DFT results

tetragonal WRhNi2 (No. 139), -1% (100) biaxial strain; r²SCAN; avg. Fermi velocity v_F: 3.440 10⁵ m/s; ΔE vs. the undeformed cell: 2.444 meV per atom; average in-plane stress (σ_xx + σ_yy)/2 (tensile > 0): -3.227 GPa
cubic IrCo3 (No. 221), cell parameters taken from IrPd3; GGA-PBEsol; avg. Fermi velocity v_F: 2.530 10⁵ m/s; degree of spin polarisation around E_F: -66.78 %; largest local spin magnetic moment μ_spin: 2.081 Bohr magnetons
orthorhombic AlAg (No. 51); rSCAN (remark: doubtful); avg. Fermi velocity v_F: 9.318 10⁵ m/s
hcp Cd, at 4.5 GPa; r²SCAN (remark: doubtful); avg. Fermi velocity v_F: 13.03 10⁵ m/s
tetragonal Ti2CrAg (No. 123), cell parameters taken from Zr2CrAg; GGA-PBEsol (remark: doubtful); avg. Fermi velocity v_F: 2.588 10⁵ m/s
tetragonal Sc2ZrPd (No. 123), +1% (001) biaxial strain; r²SCAN; avg. Fermi velocity v_F: 3.120 10⁵ m/s; ΔE vs. the undeformed cell: 1.688 meV per atom; average in-plane stress (σ_xx + σ_yy)/2 (tensile > 0): 1.302 GPa
hexagonal ZrPo (No. 194), +1% uniaxial deformation along [1-100]; PBEsol+SOC (remark: doubtful); avg. Fermi velocity v_F: 3.407 10⁵ m/s
monoclinic Rh2CuAl (No. 10); LDA (remark: doubtful); avg. Fermi velocity v_F: 4.092 10⁵ m/s
tetragonal YGa2Sb (No. 123); GGA-PBEsol (remark: doubtful); avg. Fermi velocity v_F: 7.002 10⁵ m/s
B11 TiAg (No. 129); r²SCAN (remark: doubtful); avg. Fermi velocity v_F: 2.748 10⁵ m/s
NbPdAg (I4mm); rSCAN; avg. Fermi velocity v_F: 1.980 10⁵ m/s
hexagonal NbAu2 (No. 191), -4.5% (11-20) biaxial strain; rev-vdW-DF2 (remark: doubtful); avg. Fermi velocity v_F: 5.411 10⁵ m/s
hexagonal InBi (No. 187), +1% uniaxial deformation along [0001]; WC; avg. Fermi velocity v_F: 9.364 10⁵ m/s
rhombohedral Sb (No. 166); MGGAC (remark: doubtful); avg. Fermi velocity v_F: 5.494 10⁵ m/s
L12 Ni3Sn (Pm-3m); MS-B86bl; avg. Fermi velocity v_F: 1.468 10⁵ m/s
tetragonal TaNiGa2 (No. 123); r²SCAN (remark: doubtful); avg. Fermi velocity v_F: 4.428 10⁵ m/s